Computed values

Q: What does HSE06 give for an O vacancy near the interface of HfO2/SiO2 on Si(001) (model 2) (d = 2.0 Å on the amorphous HfO₂ side of interface 3 (second SiO₂/HfO₂ interface), coordinated by 3 Hf) (remark: one site in one model; one charge is only metastable; the glass itself may hold the carrier; the defect moves or rebonds away from this site; a lower structure may be missing; this method missed its lab check)?
A: The transition level above valence band of Si (+2/0) is 1.83 eV, the transition level below conduction band of Si (+2/0) is -0.71 eV, the transition level above valence band of amorphous HfO2 (+2/0) is 4.72 eV, the transition level below conduction band of amorphous HfO2 (+2/0) is 0.83 eV, the transition level above valence band of amorphous SiO2 (+2/0) is 5.42 eV and the transition level below conduction band of amorphous SiO2 (+2/0) is 2.05 eV.

Q: What does TASK give for a regular Si-Si bond with added F near the interface of SiO2 on Si(001) (model 2) (1.9 Å into the Si from interface 1) (remark: one site in one model; a metastable level in HSE06; the same calculation in HSE06 missed its lab check)?
A: The transition level above valence band of Si (+1/0) is 0.72 eV.